Calculated properties

orthorhombic MgHg2Hf3Ti3Ag3 (space group No. 35), uniaxial strain ∥ [010]: +1% | optPBE-vdW | N(E) within ~0.4 eV of EF: 0.664 states/eV per atom
PuGe3 (space group Pm-3m) | DFT (r2SCAN) (remark: not the ground state) | net magnetic moment μ: 1.25 μB per atom